Ag₂In₃SnZr₂ (No. 69); r2SCAN; average bond length from Sn to its 12 closest atoms 3.090 angstrom
AgInS₂ (No. 31); r2SCAN; ΔHf -0.51 eV per atom
Al₄Mo₁₁Nb (No. 121), neutral point defect Nb_{Al}, 32-atom host supercell, chemical potentials taken from the elemental phases; PET-OMAD-S (machine-learned potential); E_form 1.47 eV
P₃Y₂Zr (No. 139), (100) slab, d_slab = 9.7 Å; HSE06 (remark: doubtful: it includes the strain energy of another functional's geometry); specific surface energy 1.52 J/m²
C₂GaTa₄Zn (No. 187); PBEsol (remark: without LO-TO splitting); ω_max(Γ) 698 cm^-1
Nb₃W (No. 166), neutral point defect V_{W}, 32-site supercell, μ_Nb at the Nb-rich limit; OFR2 (remark: doubtful: it includes the strain energy of another functional's geometry); E_form 3.43 eV
Na3CrO4, (100) film, about 10 Å thick (on the ordered crystal's own axes), with Se for the outermost O; MS-B86bl; CBM depth below vacuum 4.79 eV
FeAsO4 (Pmn21), Sn substituting for Fe, 1 in 4; vdW-DF2 (remark: not the ground state); theoretical largest Eg near the Fermi energy 0.202 eV; theoretical energy gap between occupied and unoccupied states 0.000 eV
In4Ga3Te6Se (P-1), neutral In interstitial, 28-atom cell, from the pure elements; HSE06 (remark: doubtful: it includes the strain energy of another functional's geometry); E_form 0.90 eV
ZnTe (F-43m), Ni substituting for Zn, 1 in 27; PBEsol; cell spin magnetic moment 2 Bohr magnetons; largest on-site spin moment 0.931 Bohr magnetons
Au₂CNV₄ (No. 164), (101̄0) slab, d_slab = 5.0 Å; r2SCAN (remark: doubtful); magnetic moment 0.37 μB per atom
BaCuSi (No. 198); PBEsol; density of states N(E) averaged over approximately EF ± 0.4 eV 0.559 states/eV per atom
MgMnAu2, (110) film, about 9 Å thick, with Cd for the outermost Mg; HSE03 (remark: doubtful); electron spin polarization in an energy window around EF -16.86 %
Sn3PtS4Se4 (Pm), neutral Sn vacancy (next to 2 S and 4 Se), 24-atom cell; HSE06+D3(BJ); theoretical energy gap between occupied and unoccupied states 0.046 eV
AgF₆PdRb₂ (No. 139), neutral point defect Agᵢ, calculated in a cell of 30 atoms; SG4; density of states N(E) averaged over approximately EF ± 0.4 eV 0.194 states/eV per atom
Hf₃Mn₂Pd (No. 123), (110) slab, d_slab = 9.0 Å; BEEF-vdW (remark: doubtful: the cells may differ in a second way, such as a distortion that only some of them made, so their differences needn't come from the stated change); largest on-site spin moment 2.729 Bohr magnetons